| Compound | Space group | System | Functional | Remark | Energy of formation [eV] |
|---|---|---|---|---|---|
| TiRh4Zn2Ge | P4/mmm | neutral Zn vacancy (site 1 of 2), 32-atom cell, from the pure elements | r2SCAN | - | 0.7 |
| FeAl₅ | P2₁/m | neutral Al vacancy (site 3 of 4), iron-rich, 36 atoms/cell | AM05 | doubtful: it includes the strain energy of another functional's geometry | 1.3 |
| TlPdF₃ | Pm-3m | neutral antisite Tl on the Pd sublattice, 40-atom supercell, elemental reference states | WC | doubtful: it includes the strain energy of another functional's geometry | -1.5 |
| Al₄GeSiO₁₀ | Amm2 | neutral O vacancy (site 5 of 6), 48-atom supercell, elemental reference states | HSE06 | - | 5.0 |
| Sr₂MgAg₃Al₄ | P-4m2 | neutral Al vacancy (site 3 of 3), 30-atom supercell, elemental reference states | vdW-DF-C09 | doubtful: it includes the strain energy of another functional's geometry | 0.4 |
| ZrTi2VN4 | F222 | neutral H interstitial, 32-atom cell, from the pure elements | r²SCAN-L | doubtful: it includes the strain energy of another functional's geometry | 2.3 |
| LaAg3Zn2 | P6/mmm | neutral La-on-Ag antisite, 36-atom cell, from the pure elements | r²SCAN+SOC | doubtful: it includes the strain energy of another functional's geometry | 0.8 |
| BaMg₂MnSe₄ | Cmcm | neutral Mg vacancy, 32-atom supercell, elemental reference states | r2SCAN | - | 4.0 |
| Ag₂SnSbTe₄ | P2/m | neutral antisite Te on the Sb sublattice, 32-atom supercell, elemental reference states | HSE06 | doubtful: it includes the strain energy of another functional's geometry | 0.7 |
| GaBAs₂ | Fmm2 | neutral Cu interstitial defect, 32-atom supercell, elemental reference states | PBEsol+D3(BJ) | doubtful: it includes the strain energy of another functional's geometry | 2.1 |
| BaSrAl4O8 | Imm2 | neutral O vacancy (site 3 of 3), 28-atom cell, from the pure elements | TM | doubtful: it includes the strain energy of another functional's geometry | 6.2 |
| BaPt2Al2 | P4/nmm | neutral Al-on-Pt antisite (5-fold site), 30-atom cell, from the pure elements | r2SCAN | - | 2.1 |
| Sn₃GeSi₈ | P3m1 | neutral antisite Sn on the Si sublattice (site 8 of 8), 48-atom supercell, elemental reference states | HSE06 | doubtful: it includes the strain energy of another functional's geometry | 0.6 |
| TiMn₂Pt | P4/mmm | neutral H interstitial defect, 32-atom supercell, elemental reference states | r²SCAN+rVV10 | doubtful: it includes the strain energy of another functional's geometry | -0.2 |
| In₇GaTe₃Se₅ | P3m1 | neutral In vacancy (site 1 of 7), 48-atom supercell, elemental reference states | SOGGA11 | doubtful: it includes the strain energy of another functional's geometry | 2.6 |
| TeBr₄ | C2/c | neutral Br vacancy (1-fold site), tellurium-rich, 30 atoms/cell | r²SCAN+D3(BJ) | - | 0.7 |
| MgPb₂S₂Se | P-3m1 | neutral antisite Pb on the S sublattice, 24-atom supercell, elemental reference states | PBEsol | - | 3.7 |
| Sc₂NO | R-3m | neutral Sc vacancy, 28-atom supercell, elemental reference states | PBEsol | - | 2.9 |
| TaCr₃Al₂C₂ | P3m1 | neutral C vacancy (next to 3 Cr and 3 Ta), 32-atom supercell, elemental reference states | HSE06 | doubtful: it includes the strain energy of another functional's geometry | 1.3 |
| V3W3N4 | P4mm | neutral N vacancy (site 1 of 4), 40-atom cell, from the pure elements | PBEsol | - | 1.9 |
| TaRuCoZn | F-43m | neutral Ru vacancy, 32-atom supercell, elemental reference states | MACE-MPA-0 (machine-learned potential) | - | 1.5 |
| La5YAs6 | C2/m | neutral As vacancy (site 2 of 2), 36-atom cell, from the pure elements | r²SCAN+SOC | doubtful: it includes the strain energy of another functional's geometry | 3.7 |
| ScCuIn | P6₃/mmc | neutral Sc interstitial, 36-atom supercell, elemental reference states | LDA | doubtful: it includes the strain energy of another functional's geometry | 0.3 |
| HfPtPd₂ | Cmcm | neutral Hf vacancy, 32-atom supercell, elemental reference states | PET-OMAD-S (machine-learned potential) | - | 5.0 |
| Cs₂RbAlCl₆ | Fm-3m | neutral Cl interstitial, 30-atom supercell, elemental reference states | LDA | doubtful: it includes the strain energy of another functional's geometry | 0.1 |
| Mg₃RhPt₂ | P-3m1 | neutral Pt vacancy (site 2 of 3), 48-atom supercell, elemental reference states | PET-OMAD-S (machine-learned potential) | - | 1.5 |
| Si₆CGe₅ | C222 | neutral Si vacancy (next to 1 C), 24-atom supercell, elemental reference states | r2SCAN | - | 2.2 |
| Nb₂Ni₃Si | R-3m | neutral Nb vacancy, 24-atom supercell, elemental reference states | PBEsol | - | 2.4 |
| LiBaInCl6 | P312 | neutral H interstitial, 27-atom cell, from the pure elements | r²SCAN+D3(BJ)-ATM | - | 1.8 |
| GaAlB₂P₄ | Cm | neutral antisite P on the Ga sublattice, 32-atom supercell, elemental reference states | BLYP | doubtful: it includes the strain energy of another functional's geometry | 2.0 |
| MoCo₅ | R-3c | neutral antisite Co on the Mo sublattice, molybdenum-rich, 36 atoms/cell | r²SCAN+rVV10 | doubtful: it includes the strain energy of another functional's geometry | -0.8 |
| ZrGe₅N₈ | I-4 | neutral Ge vacancy (site 1 of 2), 28-atom supercell, elemental reference states | HSE06 | doubtful: it includes the strain energy of another functional's geometry | 8.3 |